DFT results

BaEu2F8 (space group C2/m) was studied in r2SCAN shifted to the HSE06 gap, where its photon energy at which the direct absorption coefficient reaches 1 μm⁻¹ equals 5.27 eV, its calculated absorption onset energy minus bandgap equals 0.02 eV, its photon energy at which the direct absorption coefficient reaches 10 μm⁻¹ equals 6.68 eV, its optical absorption coefficient for vertical transitions at a wavelength of 589 nm equals 0.00 per μm and its ideal solar cell efficiency η (thickness L = 0.5 μm, direct absorption) equals 0.0 %.
Within r2SCAN+rVV10 shifted to the HSE06 gap, monoclinic C7H8ClNO2 (space group P2_1/c) is found to have a photon energy at which the direct absorption coefficient reaches 1 μm⁻¹ of 4.56 eV, a calculated absorption onset energy minus bandgap of 0.09 eV, a photon energy at which the direct absorption coefficient reaches 10 μm⁻¹ of 4.68 eV, an optical absorption coefficient for vertical transitions at a wavelength of 589 nm of 0.00 per μm and an ideal solar cell efficiency η (thickness L = 0.5 μm, direct absorption) of 0.0 %.
Within r2SCAN+rVV10 shifted to the HSE06 gap, monoclinic C14H20ClN (space group P2_1) is found to have a photon energy at which the direct absorption coefficient reaches 1 μm⁻¹ of 5.27 eV, a calculated absorption onset energy minus bandgap of 0.13 eV, a photon energy at which the direct absorption coefficient reaches 10 μm⁻¹ of 5.34 eV, an optical absorption coefficient for vertical transitions at a wavelength of 589 nm of 0.00 per μm and an ideal solar cell efficiency η (thickness L = 0.5 μm, direct absorption) of 0.0 %.
LiCrGe2O6 (space group P21/c) was studied in r2SCAN+U shifted to the HSE06 gap, where its photon energy at which the direct absorption coefficient reaches 1 μm⁻¹ equals 4.81 eV, its calculated absorption onset energy minus bandgap equals 0.20 eV, its photon energy at which the direct absorption coefficient reaches 10 μm⁻¹ equals 6.31 eV, its optical absorption coefficient for vertical transitions at a wavelength of 589 nm equals 0.00 per μm and its ideal solar cell efficiency η (thickness L = 0.5 μm, direct absorption) equals 0.0 %.
rhombohedral RbTmSeS (space group R3m) was studied in r2SCAN+rVV10 shifted to the HSE06 gap (remark: 4f levels left out), where its photon energy at which the direct absorption coefficient reaches 1 μm⁻¹ equals 3.76 eV, its calculated absorption onset energy minus bandgap equals 0.88 eV, its photon energy at which the direct absorption coefficient reaches 10 μm⁻¹ equals 3.86 eV, its optical absorption coefficient for vertical transitions at a wavelength of 589 nm equals 0.00 per μm and its ideal solar cell efficiency η (thickness L = 0.5 μm, direct absorption) equals 0.3 %.
molybdomenite (lead(II) selenite) was studied in r2SCAN shifted to the HSE06 gap, where its photon energy at which the direct absorption coefficient reaches 1 μm⁻¹ equals 4.17 eV, its calculated absorption onset energy minus bandgap equals 0.04 eV, its photon energy at which the direct absorption coefficient reaches 10 μm⁻¹ equals 4.96 eV, its optical absorption coefficient for vertical transitions at a wavelength of 589 nm equals 0.00 per μm and its ideal solar cell efficiency η (thickness L = 0.5 μm, direct absorption) equals 0.0 %.
Within r2SCAN+U shifted to the HSE06 gap, rhombohedral Li3CoGa3O8 (space group R-3m) is found to have a photon energy at which the direct absorption coefficient reaches 1 μm⁻¹ of 3.50 eV, a calculated absorption onset energy minus bandgap of 0.27 eV, a photon energy at which the direct absorption coefficient reaches 10 μm⁻¹ of 3.85 eV, an optical absorption coefficient for vertical transitions at a wavelength of 589 nm of 0.00 per μm and an ideal solar cell efficiency η (thickness L = 0.5 μm, direct absorption) of 1.4 %.
trigonal Ni(BrO4)2·6H2O (space group P-3) was studied in r2SCAN+rVV10 shifted to the HSE06 gap, where its photon energy at which the direct absorption coefficient reaches 1 μm⁻¹ equals 6.05 eV, its calculated absorption onset energy minus bandgap equals 0.90 eV, its photon energy at which the direct absorption coefficient reaches 10 μm⁻¹ equals 7.30 eV, its optical absorption coefficient for vertical transitions at a wavelength of 589 nm equals 0.00 per μm and its ideal solar cell efficiency η (thickness L = 0.5 μm, direct absorption) equals 0.0 %.
Within r2SCAN shifted to the HSE06 gap with spin–orbit coupling, monoclinic KPb2SbCl8 (space group P2/m) is found to have a photon energy at which the direct absorption coefficient reaches 1 μm⁻¹ of 3.02 eV, a calculated absorption onset energy minus bandgap of 0.42 eV, a photon energy at which the direct absorption coefficient reaches 10 μm⁻¹ of 3.18 eV, an optical absorption coefficient for vertical transitions at a wavelength of 589 nm of 0.00 per μm and an ideal solar cell efficiency η (thickness L = 0.5 μm, direct absorption) of 3.6 %.
monoclinic C3H2AgN3O3 (space group P2_1/c) was studied in r2SCAN+rVV10 shifted to the HSE06 gap, where its photon energy at which the direct absorption coefficient reaches 1 μm⁻¹ equals 3.90 eV, its calculated absorption onset energy minus bandgap equals 0.40 eV, its photon energy at which the direct absorption coefficient reaches 10 μm⁻¹ equals 4.05 eV, its optical absorption coefficient for vertical transitions at a wavelength of 589 nm equals 0.00 per μm and its ideal solar cell efficiency η (thickness L = 0.5 μm, direct absorption) equals 0.1 %.
Within r2SCAN+U+rVV10 shifted to the HSE06 gap, trigonal KYVBr6 (space group P-31c) is found to have a photon energy at which the direct absorption coefficient reaches 1 μm⁻¹ of 4.16 eV, a calculated absorption onset energy minus bandgap of 0.12 eV, a photon energy at which the direct absorption coefficient reaches 10 μm⁻¹ of 5.91 eV, an optical absorption coefficient for vertical transitions at a wavelength of 589 nm of 0.00 per μm and an ideal solar cell efficiency η (thickness L = 0.5 μm, direct absorption) of 0.0 %.
trigonal RbLiTcBr6 (space group P-31c) was studied in r2SCAN+rVV10 shifted to the HSE06 gap, where its photon energy at which the direct absorption coefficient reaches 1 μm⁻¹ equals 2.92 eV, its calculated absorption onset energy minus bandgap equals 0.06 eV, its photon energy at which the direct absorption coefficient reaches 10 μm⁻¹ equals 3.08 eV, its optical absorption coefficient for vertical transitions at a wavelength of 589 nm equals 0.00 per μm and its ideal solar cell efficiency η (thickness L = 0.5 μm, direct absorption) equals 5.5 %.
Tl2NpO4 (space group I4/mmm) was studied in r2SCAN shifted to the HSE06 gap, where its photon energy at which the direct absorption coefficient reaches 1 μm⁻¹ equals 3.79 eV, its calculated absorption onset energy minus bandgap equals 0.98 eV, its photon energy at which the direct absorption coefficient reaches 10 μm⁻¹ equals 3.95 eV, its optical absorption coefficient for vertical transitions at a wavelength of 589 nm equals 0.00 per μm and its ideal solar cell efficiency η (thickness L = 0.5 μm, direct absorption) equals 0.8 %.
monoclinic chromium(III) metaphosphate (CrP3O9) (space group C2/c) was studied in r2SCAN+U shifted to the HSE06 gap, where its photon energy at which the direct absorption coefficient reaches 1 μm⁻¹ equals 5.48 eV, its calculated absorption onset energy minus bandgap equals 0.09 eV, its photon energy at which the direct absorption coefficient reaches 10 μm⁻¹ equals 6.51 eV, its optical absorption coefficient for vertical transitions at a wavelength of 589 nm equals 0.00 per μm and its ideal solar cell efficiency η (thickness L = 0.5 μm, direct absorption) equals 0.0 %.
Within r2SCAN+rVV10 shifted to the HSE06 gap, monoclinic C13H12BrF3O2 (space group P2_1) is found to have a photon energy at which the direct absorption coefficient reaches 1 μm⁻¹ of 4.13 eV, a calculated absorption onset energy minus bandgap of 0.02 eV, a photon energy at which the direct absorption coefficient reaches 10 μm⁻¹ of 4.22 eV, an optical absorption coefficient for vertical transitions at a wavelength of 589 nm of 0.00 per μm and an ideal solar cell efficiency η (thickness L = 0.5 μm, direct absorption) of 0.0 %.
BiCoF6 (space group P-1) was studied in r2SCAN+U shifted to the HSE06 gap, where its photon energy at which the direct absorption coefficient reaches 1 μm⁻¹ equals 3.04 eV, its calculated absorption onset energy minus bandgap equals 0.10 eV, its photon energy at which the direct absorption coefficient reaches 10 μm⁻¹ equals 3.15 eV, its optical absorption coefficient for vertical transitions at a wavelength of 589 nm equals 0.00 per μm and its ideal solar cell efficiency η (thickness L = 0.5 μm, direct absorption) equals 3.8 %.
rhombohedral K3MgIn3Cl8 (space group R-3m) was studied in r2SCAN+rVV10 shifted to the HSE06 gap, where its photon energy at which the direct absorption coefficient reaches 1 μm⁻¹ equals 4.20 eV, its calculated absorption onset energy minus bandgap equals 0.17 eV, its photon energy at which the direct absorption coefficient reaches 10 μm⁻¹ equals 4.31 eV, its optical absorption coefficient for vertical transitions at a wavelength of 589 nm equals 0.00 per μm and its ideal solar cell efficiency η (thickness L = 0.5 μm, direct absorption) equals 0.0 %.
Within r2SCAN shifted to the HSE06 gap, monoclinic Na2Ca3PuO6 (space group C2/m) is found to have a photon energy at which the direct absorption coefficient reaches 1 μm⁻¹ of 3.57 eV, a calculated absorption onset energy minus bandgap of 0.10 eV, a photon energy at which the direct absorption coefficient reaches 10 μm⁻¹ of 5.87 eV, an optical absorption coefficient for vertical transitions at a wavelength of 589 nm of 0.00 per μm and an ideal solar cell efficiency η (thickness L = 0.5 μm, direct absorption) of 0.6 %.
monoclinic Ca5Co2Sc2O12 (space group C2) was studied in r2SCAN+U shifted to the HSE06 gap, where its photon energy at which the direct absorption coefficient reaches 1 μm⁻¹ equals 3.32 eV, its calculated absorption onset energy minus bandgap equals 0.24 eV, its photon energy at which the direct absorption coefficient reaches 10 μm⁻¹ equals 3.64 eV, its optical absorption coefficient for vertical transitions at a wavelength of 589 nm equals 0.00 per μm and its ideal solar cell efficiency η (thickness L = 0.5 μm, direct absorption) equals 2.2 %.
C8H5FeNO2 (space group P212121) was studied in r2SCAN+rVV10 shifted to the HSE06 gap, where its photon energy at which the direct absorption coefficient reaches 1 μm⁻¹ equals 5.10 eV, its calculated absorption onset energy minus bandgap equals 0.02 eV, its photon energy at which the direct absorption coefficient reaches 10 μm⁻¹ equals 5.16 eV, its optical absorption coefficient for vertical transitions at a wavelength of 589 nm equals 0.00 per μm and its ideal solar cell efficiency η (thickness L = 0.5 μm, direct absorption) equals 0.0 %.
Within r2SCAN shifted to the HSE06 gap with spin–orbit coupling, rhombohedral Ra4PbF10 (space group R-3m) is found to have a photon energy at which the direct absorption coefficient reaches 1 μm⁻¹ of 5.91 eV, a calculated absorption onset energy minus bandgap of 0.03 eV, a photon energy at which the direct absorption coefficient reaches 10 μm⁻¹ of 5.94 eV, an optical absorption coefficient for vertical transitions at a wavelength of 589 nm of 0.00 per μm and an ideal solar cell efficiency η (thickness L = 0.5 μm, direct absorption) of 0.0 %.
Within r2SCAN shifted to the HSE06 gap, monoclinic strontium metaphosphate (SrP2O6) (space group P2_1/c) is found to have a photon energy at which the direct absorption coefficient reaches 1 μm⁻¹ of 8.10 eV, a calculated absorption onset energy minus bandgap of 0.57 eV, a photon energy at which the direct absorption coefficient reaches 10 μm⁻¹ of 9.35 eV, an optical absorption coefficient for vertical transitions at a wavelength of 589 nm of 0.00 per μm and an ideal solar cell efficiency η (thickness L = 0.5 μm, direct absorption) of 0.0 %.
Within r2SCAN shifted to the HSE06 gap, monoclinic CaAl4Si2O10(OH)2 (space group Cc) is found to have a photon energy at which the direct absorption coefficient reaches 1 μm⁻¹ of 6.80 eV, a calculated absorption onset energy minus bandgap of 0.20 eV, a photon energy at which the direct absorption coefficient reaches 10 μm⁻¹ of 8.28 eV, an optical absorption coefficient for vertical transitions at a wavelength of 589 nm of 0.00 per μm and an ideal solar cell efficiency η (thickness L = 0.5 μm, direct absorption) of 0.0 %.
Within r2SCAN shifted to the HSE06 gap, tetragonal KNa4CuO2S (space group P4/mmm) is found to have a photon energy at which the direct absorption coefficient reaches 1 μm⁻¹ of 3.65 eV, a calculated absorption onset energy minus bandgap of 0.55 eV, a photon energy at which the direct absorption coefficient reaches 10 μm⁻¹ of 4.52 eV, an optical absorption coefficient for vertical transitions at a wavelength of 589 nm of 0.00 per μm and an ideal solar cell efficiency η (thickness L = 0.5 μm, direct absorption) of 1.2 %.
Within r2SCAN+rVV10 shifted to the HSE06 gap, triclinic C32H30Cl4N4O4 (space group P-1) is found to have a photon energy at which the direct absorption coefficient reaches 1 μm⁻¹ of 5.03 eV, a calculated absorption onset energy minus bandgap of 0.30 eV, a photon energy at which the direct absorption coefficient reaches 10 μm⁻¹ of 5.20 eV, an optical absorption coefficient for vertical transitions at a wavelength of 589 nm of 0.00 per μm and an ideal solar cell efficiency η (thickness L = 0.5 μm, direct absorption) of 0.0 %.
NaNpO2(CO3) (space group Pmn21) was studied in r2SCAN shifted to the HSE06 gap, where its photon energy at which the direct absorption coefficient reaches 1 μm⁻¹ equals 4.09 eV, its calculated absorption onset energy minus bandgap equals 0.11 eV, its photon energy at which the direct absorption coefficient reaches 10 μm⁻¹ equals 7.11 eV, its optical absorption coefficient for vertical transitions at a wavelength of 589 nm equals 0.00 per μm and its ideal solar cell efficiency η (thickness L = 0.5 μm, direct absorption) equals 0.0 %.
Cs2DyErSe4 (space group P-3m1) was studied in r2SCAN+rVV10 shifted to the HSE06 gap (remark: 4f levels left out), where its photon energy at which the direct absorption coefficient reaches 1 μm⁻¹ equals 3.43 eV, its calculated absorption onset energy minus bandgap equals 0.80 eV, its photon energy at which the direct absorption coefficient reaches 10 μm⁻¹ equals 3.56 eV, its optical absorption coefficient for vertical transitions at a wavelength of 589 nm equals 0.00 per μm and its ideal solar cell efficiency η (thickness L = 0.5 μm, direct absorption) equals 1.1 %.
monoclinic K3BiCl6 (space group P2_1/c) was studied in r2SCAN shifted to the HSE06 gap with spin–orbit coupling, where its photon energy at which the direct absorption coefficient reaches 1 μm⁻¹ equals 4.01 eV, its calculated absorption onset energy minus bandgap equals 0.05 eV, its photon energy at which the direct absorption coefficient reaches 10 μm⁻¹ equals 4.01 eV, its optical absorption coefficient for vertical transitions at a wavelength of 589 nm equals 0.00 per μm and its ideal solar cell efficiency η (thickness L = 0.5 μm, direct absorption) equals 0.0 %.
C18H22Cl4N6O4Pt (space group P-1) was studied in r2SCAN+rVV10 shifted to the HSE06 gap, where its photon energy at which the direct absorption coefficient reaches 1 μm⁻¹ equals 3.31 eV, its calculated absorption onset energy minus bandgap equals 0.06 eV, its photon energy at which the direct absorption coefficient reaches 10 μm⁻¹ equals 4.27 eV, its optical absorption coefficient for vertical transitions at a wavelength of 589 nm equals 0.00 per μm and its ideal solar cell efficiency η (thickness L = 0.5 μm, direct absorption) equals 1.6 %.
Within r2SCAN+rVV10 shifted to the HSE06 gap, triclinic C12H12CdCl2N2O2 (space group P-1) is found to have a photon energy at which the direct absorption coefficient reaches 1 μm⁻¹ of 3.89 eV, a calculated absorption onset energy minus bandgap of 0.25 eV, a photon energy at which the direct absorption coefficient reaches 10 μm⁻¹ of 3.91 eV, an optical absorption coefficient for vertical transitions at a wavelength of 589 nm of 0.00 per μm and an ideal solar cell efficiency η (thickness L = 0.5 μm, direct absorption) of 0.1 %.
Rb3Sc(PO4)2 (space group P-3m1) was studied in r2SCAN shifted to the HSE06 gap, where its photon energy at which the direct absorption coefficient reaches 1 μm⁻¹ equals 6.43 eV, its calculated absorption onset energy minus bandgap equals 0.22 eV, its photon energy at which the direct absorption coefficient reaches 10 μm⁻¹ equals 6.68 eV, its optical absorption coefficient for vertical transitions at a wavelength of 589 nm equals 0.00 per μm and its ideal solar cell efficiency η (thickness L = 0.5 μm, direct absorption) equals 0.0 %.
monoclinic Ag2VO(P2O7) (space group P2_1/c) was studied in r2SCAN+U shifted to the HSE06 gap, where its photon energy at which the direct absorption coefficient reaches 1 μm⁻¹ equals 3.84 eV, its calculated absorption onset energy minus bandgap equals 0.23 eV, its photon energy at which the direct absorption coefficient reaches 10 μm⁻¹ equals 4.30 eV, its optical absorption coefficient for vertical transitions at a wavelength of 589 nm equals 0.00 per μm and its ideal solar cell efficiency η (thickness L = 0.5 μm, direct absorption) equals 0.2 %.